First-principles data

A neutral Ta-on-V antisite in VHfTaC3 (space group P3m1) (24-atom cell) was studied in HSE, where its density of states within about 0.4 eV of the Fermi energy equals 0.236 states/eV per atom. An Al-for-Zn substitution (AlZn) in Ba4AgZn (space group P4/mmm, tetragonal) (1 in 4) was studied in GGA-PBEsol (remark: doubtful: the average over energy may be far from the value at the Fermi level itself, and can even change the other way), where its density of states within about 0.4 eV of the Fermi energy equals 1.011 states/eV per atom. A neutral Rh vacancy (VRh) in Mg4Rh2AuCu (space group R-3m, rhombohedral) (32-atom cell) was studied in optB88-vdW, where its density of states within about 0.4 eV of the Fermi energy equals 0.402 states/eV per atom. Within HSE, a neutral Pt vacancy (VPt) in Pt3Cu5 (space group R-3m, rhombohedral) (32-atom cell) is found to have a density of states within about 0.4 eV of the Fermi energy of 0.360 states/eV per atom.